## Hg1 Mg3 S4 [P-43m]
r2SCAN meta-GGA results
bulk modulus K: 60 GPa

## Ga3 La1 Mg4 [P4/mmm]
HSE06 hybrid DFT results
C33: 101.5 GPa
C44: 38.89 GPa
Poisson's ratio (Voigt–Reuss–Hill average): 0.214
speed of sound (longitudinal, polycrystalline): 5.000 km/s
transverse elastic wave velocity in the polycrystal: 3.015 km/s
Debye temperature derived from elastic moduli: 350.1 K

## Ni3Pd3InSn [Pm], +2% biaxial strain in the (010) plane
vdW-DF2 results
electronic DOS in a window of about ±0.2 eV centered on the Fermi energy: 0.658 states/eV per atom

## Ag3 Au1 Ca1 [I4mm]
DFT (PBEsol) results
bulk modulus K: 77 GPa

## molybdenum diarsenide (MoAs₂) [C2/m], (001) plane strained biaxially by +2.4%
r2SCAN meta-GGA results
electronic DOS in a window of about ±0.2 eV centered on the Fermi energy: 0.407 states/eV per atom
energy relative to the unstrained structure: 16.05 meV atom⁻¹
average of the two in-plane principal stresses (tension taken as positive): 6.018 GPa

## Ba1 O9 Ta7 [P4/mmm]
DFT (PBEsol) results
C33: 403.4 GPa
C44: 116.0 GPa
Poisson's ratio (Voigt–Reuss–Hill average): 0.243
speed of sound (longitudinal, polycrystalline): 5.999 km/s
transverse elastic wave velocity in the polycrystal: 3.494 km/s
Debye temperature derived from elastic moduli: 495.3 K

## Ruddlesden-Popper Ba₄Zr₃S₁₀ [I4/mmm], under uniaxial strain of +3% in the [110] direction
CHGNet 0.3.0 (machine-learned potential) results
energy relative to the unstrained structure: 3.104 meV atom⁻¹
σ (uniaxial, tension positive): 1.139 GPa

## Co4 Ni1 Pt5 [P4/mmm], at 1.5 gigapascals
EAM (force field) results
mean atomic volume: 12.7 Å³ per atom